Compound; System; Method; Remark; Result
H-terminated Ge(111) (one H per surface Ge atom); etch step (*Ge)GeF3 + H2O(g) → *GeH + GeF3(OH)(g) (H2O breaking the last Ge-Ge back bond), periodic slab with a lateral area of 1.25 nm²; transition-state theory on r²SCAN+rVV10; this method missed its lab check on barriers; "log10 of the rate of passage through the TS in s⁻¹ per free site from the gas-phase reactant at 1 Torr and 25 °C -26.2; log10 of the rate of passage through the TS in s⁻¹ per free site from the gas-phase reactant at 1 Torr and 250 °C -14.0; log10 of the rate of passage through the TS in s⁻¹ per free site from the gas-phase reactant at 1 Torr and 600 °C -7.3; log base 10 of the per-second reaction rate constant of the adsorbed species at 25 °C -22.0; log base 10 of the per-second reaction rate constant of the adsorbed species at 250 °C -7.4; log base 10 of the per-second reaction rate constant of the adsorbed species at 600 °C 0.4"
Si(100)-(2×1) with a monolayer of hydrogen (one H on every dimerized Si); reaction Si-H* + Si3H8 → Si-SiH2(SiH3)* + SiH4 (ligand exchange on a hydrogen-ended surface), periodic cell with a 1.18 nm² cross section; transition-state theory on HSE06-D3(BJ)//r²SCAN+rVV10 with a CCSD(T) cluster correction; not checked against measurements; "lg(r/s⁻¹) per vacant site for reaction from the gas phase at 100 °C and 1 Torr -27.1; lg(r/s⁻¹) per vacant site for reaction from the gas phase at 200 °C and 1 Torr -21.4; lg(r/s⁻¹) per vacant site for reaction from the gas phase at 300 °C and 1 Torr -17.6; lg(r/s⁻¹) per vacant site for reaction from the gas phase at 400 °C and 1 Torr -14.9; base-10 log of the elementary-step rate constant, in s⁻¹, from the adsorbed initial state at 100 °C -22.6; base-10 log of the elementary-step rate constant, in s⁻¹, from the adsorbed initial state at 200 °C -15.4"
α-cristobalite SiO2(101) with 4.9 single silanols per nm²; "reaction O-AlEt2* + H2 → O-AlHEt* + C2H6 (co-reactant's ligand exchange; following O-H* + AlEt3 → O-AlEt2* + C2H6; the grafted Al is bonded to one O and one OH of the surface), 1.63 nm² cell"; transition-state theory on r²SCAN+rVV10; this method missed its lab check on barriers; "lg(r/s⁻¹) per vacant site for reaction from the gas phase at 100 °C and 1 Torr -15.7; lg(r/s⁻¹) per vacant site for reaction from the gas phase at 200 °C and 1 Torr -11.3; lg(r/s⁻¹) per vacant site for reaction from the gas phase at 300 °C and 1 Torr -8.4; lg(r/s⁻¹) per vacant site for reaction from the gas phase at 400 °C and 1 Torr -6.4"